First-principles data

Li2Mn3GaO8 [P2/c] was studied in PBE+U, where its largest spin moment on one atom equals 3.900 μB.

Within WC, an isolated sheet of manganese iodide (MnI2) (with the lattice vectors of CrI2) is found to have a largest spin moment on one atom of 4.515 μB.

Within HSE03, cubic ZrCoF6 [Fm-3m, cubic] is found to have a largest spin moment on one atom of 2.682 μB.

Within DFT-r2SCAN, CoSr2SbO6 [C2/m, monoclinic] is found to have a largest spin moment on one atom of 3.020 μB.

calcium nickel zinc silicide (Ca3Ni2Zn2Si4) [P-3m1, trigonal] was studied in DFT-PBE, where its largest spin moment on one atom equals 0.000 μB.

tungsten chromium silicide (W3Cr2Si3) [Cmcm, orthorhombic] was studied in DFT-PBE, where its largest spin moment on one atom equals 0.000 μB.

Within DFT-PBEsol, cadmium cobalt oxide (CdCoO2) [Pmc21, orthorhombic] ((001)-layered antiferromagnetic order) is found to have a largest spin moment on one atom of 2.280 μB.

Within PBE+U, lanthanum cobalt fluoride (LaCo2F8) [I-42m, tetragonal] is found to have a largest spin moment on one atom of 3.080 μB.

sodium silver manganese oxide (Na2AgMnO3) [P42/mnm, tetragonal] was studied in DFT-r2SCAN, where its largest spin moment on one atom equals 3.510 μB.

Within DFT-PBE, FeCr2O4 [Fd-3m] is found to have a largest spin moment on one atom of 3.395 μB.

SbFeNi2O6 [R3] (-2% biaxial strain in the (0001) plane) was studied in DFT-PBE, where its largest spin moment on one atom equals 1.501 μB and its mean in-plane stress, positive in tension equals -6.450 GPa.

TlMnF4 [P-43m] was studied in DFT-PBEsol, where its largest spin moment on one atom equals 3.634 μB. Measurements on TlMnF4 (phase not stated) find an ordered moment of 3.13 μB (for Mn, 1.34 K, neutron powder diffraction).